Calculated properties

When the reaction O-H* + Hf(NO3)4 → O-Hf(NO3)3* + HNO3 at a full inhibitor layer of (dimethylamino)trimethylsilane (bound by SiMe3(NMe2) + H* → SiC3H9* + C2H7N; 2.8 per nm²), less one molecule per cell, on amorphous SiO₂ with 4.1×10¹⁴ OH/cm² (lateral cell area 1.45 nm², under 10 Pa of gas) is calculated with transition-state theory on optB88-vdW//r²SCAN+rVV10 (remark: not checked against measurements; one patch of a glass that a learned potential made; the slab has a lower form; with estimated vibrations), the Arrhenius activation energy of the reaction from the adsorbed state at 250 °C is 0.31 eV, the log10[k(250 °C)/s⁻¹] for the adsorbed precursor state reacting is 10.1, the log10 of the reverse rate constant in s⁻¹ at 250 °C is 12.4, the EA (Arrhenius) for volatile product desorption at 250 °C is 0.79 eV, the log10(k_des/s⁻¹) of the gaseous product at 250 °C is 10.4 and the base-10 logarithm of the reactive sticking coefficient, 250 °C is -1.3.
We ran transition-state theory on optB88-vdW//r²SCAN+rVV10 on the reaction [C5H7O2]* + Ru(EtCp)2 → EtCp* + [C5H7O2]Ru(EtCp)* (Ru(EtCp)2 = bis(ethylcyclopentadienyl)ruthenium) at a full inhibitor layer of acetylacetone (enol) (bound by Hacac + OH* → C5H7O2* + H2O; 3.6 per nm²) on amorphous Al₂O₃ with 7.2×10¹⁴ OH/cm² (lateral cell area 1.11 nm², under 10 Pa of gas) (remark: not checked against measurements; a surface atom is drawn up, over an unknown barrier; crowded by its periodic images; from a constrained structure, not a true saddle; one patch of a glass that a learned potential made; the slab has a lower form; with estimated vibrations) and found that its Arrhenius activation energy of the reaction from the adsorbed state at 250 °C is 3.99 eV and its log10[k(250 °C)/s⁻¹] for the adsorbed precursor state reacting is -26.6.
We ran transition-state theory on HSE06-D3(BJ)//r²SCAN+rVV10 on the reaction [C5H7O2]* + RuO4 → [C5H7O2]O2RuO2* at a full inhibitor layer of acetylacetone (enol) (bound by Hacac + NH2* → C5H7O2* + NH3; 3.4 per nm²) on amorphous Si₃N₄ surface with 4.3 NH₂ nm⁻² and 4.3 NH nm⁻² (lateral cell area 1.16 nm², under 10 Pa of gas) (remark: not checked against measurements; its edge-sharing tetrahedra may be unusually reactive; one patch of a glass that a learned potential made; the slab has a lower form; with estimated vibrations) and found that its Arrhenius activation energy of the reaction from the adsorbed state at 250 °C is 0.13 eV, its log10[k(250 °C)/s⁻¹] for the adsorbed precursor state reacting is 10.6, its log10 of the reverse rate constant in s⁻¹ at 250 °C is -8.9 and its log10 of the site-normalised forward rate (s⁻¹) at 250 °C, reverse step neglected is 2.2.
When the reaction CoCp(CO)2 → Co(C5H5)(CO)* + CO* (CoCp(CO)2 = dicarbonyl(cyclopentadienyl)cobalt) at a full inhibitor layer of aniline (bound by aniline → C6H6N* + ½ H2; 1.9 per nm²), less one molecule per cell, on clean (0001) facet of Ru (lateral cell area 1.57 nm², under 10 Pa of gas) is calculated with transition-state theory on optB88-vdW//r²SCAN+rVV10 (remark: not checked against measurements; with estimated vibrations), the Arrhenius activation energy of the reaction from the adsorbed state at 250 °C is 0.30 eV, the log10[k(250 °C)/s⁻¹] for the adsorbed precursor state reacting is 10.1, the log10 of the reverse rate constant in s⁻¹ at 250 °C is 5.5 and the log10 of the site-normalised forward rate (s⁻¹) at 250 °C, reverse step neglected is 4.2.
When the reaction [C6H5N]H* + SiH3(NiPr2) → [C6H5N]SiH3* + HNiPr2 (SiH3(NiPr2) = (diisopropylamino)silane) at a full inhibitor layer of aniline (bound by aniline → C6H6N* + ½ H2; 5.4 per nm²), less one molecule per cell, on clean (111) facet of Cu (lateral cell area 1.48 nm², under 10 Pa of gas) is calculated with transition-state theory on rev-vdW-DF2//r²SCAN+rVV10 (remark: not checked against measurements; a higher saddle may lie on the way; an unconfirmed saddle; other bonds change too; with estimated vibrations), the Arrhenius activation energy of the reaction from the adsorbed state at 250 °C is 1.76 eV, the log10[k(250 °C)/s⁻¹] for the adsorbed precursor state reacting is -4.6, the log10 of the reverse rate constant in s⁻¹ at 250 °C is 9.0 and the base-10 logarithm of the reactive sticking coefficient, 250 °C is -19.7.
When the reaction Ru(chd)(CO)3 → Ru(chd)(CO)2* + CO* (Ru(chd)(CO)3 = tricarbonyl(1,3-cyclohexadiene)ruthenium) at a full inhibitor layer of pyridine (bound by pyridine → C5H4N* + ½ H2; 4.5 per nm²) on clean (100) surface of TiN (lateral cell area 1.78 nm², under 10 Pa of gas) is calculated with transition-state theory on rev-vdW-DF2//r²SCAN+rVV10 (remark: not checked against measurements; a higher saddle may lie on the way; from a constrained structure, not a true saddle; its electronic state is in doubt; with estimated vibrations), the Arrhenius activation energy of the reaction from the adsorbed state at 250 °C is 2.26 eV, the log10[k(250 °C)/s⁻¹] for the adsorbed precursor state reacting is -10.4 and the log10 of the site-normalised forward rate (s⁻¹) at 250 °C, reverse step neglected is -21.0.